DFT results

monoclinic C6Cl6 in P21/c by r2SCAN+D3(BJ) -> CBM effective mass 0.82 m0
cubic Sr6N2BiAs in Fm-3m, in the Sr6N2BiSb lattice by mBJ -> CBM effective mass 0.31 m0
monoclinic ScSbSe3 in P21/m by HSE06+D3 -> CBM effective mass 0.59 m0
CH4N2Se in P-421m, +2% biaxial strain in the (001) plane by LDA (remark: doubtful: the result may have an error that comes from the set-up or the analysis) -> CBM effective mass 2.01 m0
hexagonal CdCaPH in P63mc, -2% (0001) biaxial strain by PBEsol -> CBM effective mass 0.44 m0
monoclinic ordered Al0.5Ga0.5Se in Cm by vdW-DF2 -> CBM effective mass 0.16 m0
Ba4BiI5 in Immm by PBEsol -> CBM effective mass 0.39 m0
HgZn3Se3Te in R3m by mBEEF -> CBM effective mass 0.08 m0
tetragonal In2MgSiN4 in I-42m, +1.6% (001) biaxial strain by LAK -> CBM effective mass 0.22 m0
orthorhombic TlRb2As in Amm2 by r²SCAN (remark: doubtful) -> CBM effective mass 0.88 m0
wurtzite CdTe in P63mc by rSCAN -> CBM effective mass 0.09 m0; vs measured: CdTe (F-43m): electron mass 0.11 m_e (density-of-states)
C6H6Ga2F2O4 in P-1 by r2SCAN+D3(BJ) -> CBM effective mass 1.29 m0
CaAt2 in P-3m1, +1% biaxial strain in the (0001) plane by r2SCAN+D3(BJ) (remark: doubtful) -> CBM effective mass 0.21 m0
tetragonal TiCaO3 perovskite by r²SCAN (remark: doubtful) -> CBM effective mass 0.87 m0
rhombohedral LuLaO3 in R-3c by WC -> CBM effective mass 0.59 m0
orthorhombic C4H10N2O4 in Pccn, +1% (010) biaxial strain by HSE06+D3(BJ) -> CBM effective mass 2.78 m0
rhombohedral KLaSeTe in R3m by WC -> CBM effective mass 0.63 m0
KP3O8 in C2/m by LDA -> CBM effective mass 0.99 m0
tetragonal Au2MgSiS4 in I-42m by PBEsol -> CBM effective mass 0.12 m0
monoclinic C7H3F2N in P21/m, under 1 GPa by HSE06+D3(BJ) -> CBM effective mass 2.12 m0
C22H18N4O6S2 in P21/c, +1% uniaxial strain along [100] by r2SCAN+D3(BJ)-ATM (remark: doubtful) -> CBM effective mass 5.02 m0
Tl2SeCl4Br2 in I4/mmm by r²SCAN -> CBM effective mass 0.50 m0
tetragonal ordered AlP0.2As0.4Sb0.4 in I-4m2, in the Ga5PAs2Sb2 lattice by M11-L -> CBM effective mass 0.29 m0
rhombohedral ordered Ga0.25Al0.75P0.75Sb0.25 in R3m by TPSS -> CBM effective mass 0.22 m0
YSeCl in Pmmn by LDA -> CBM effective mass 0.66 m0
rhombohedral MoH3F3 in R3m, under 4 GPa by rev-vdW-DF2 -> CBM effective mass 2.56 m0
monoclinic Sr4Ba2N3H3 in C2/m, +0.5% (010) biaxial strain by r2SCAN+rVV10 -> CBM effective mass 0.58 m0
orthorhombic GaCd2AgS4 in Pmn21, -3% (001) biaxial strain by TASK -> CBM effective mass 0.22 m0
LiNbO2 in P63/mmc, -1.5% uniaxial strain along [1-100] by PBEsol -> CBM effective mass 1.45 m0
triclinic C4H5BrClN3 in P-1 by HISS -> CBM effective mass 3.24 m0
rhombohedral PbLa2I2 in R-3m, +0.5% (001) biaxial strain by vdW-DF3-opt1 (remark: doubtful: the gap is so narrow that the bands may be inverted) -> CBM effective mass 0.32 m0
monoclinic C6H2F4O2 in P21/c, +1% (010) biaxial strain by HSE06+D3(BJ) -> CBM effective mass 0.61 m0